{"formula": "W₅Al₂CN₂", "sg": "R-3m", "xc": "r2SCAN", "ΔEf [eV atom⁻¹]": 0.01}
{"formula": "V3Co4Ge2Si2", "sg": "Immm", "xc": "PBEsol", "ΔEf [eV atom⁻¹]": -0.43}
{"formula": "Hf₁₀In₆N", "sg": "P-31m", "xc": "MS-B86bl", "remark": "doubtful: it includes the strain energy of another functional's geometry", "ΔEf [eV atom⁻¹]": -0.37}
{"formula": "SrAg₂GeSi", "sg": "I4mm", "xc": "LDA", "remark": "doubtful: it includes the strain energy of another functional's geometry", "ΔEf [eV atom⁻¹]": -0.38}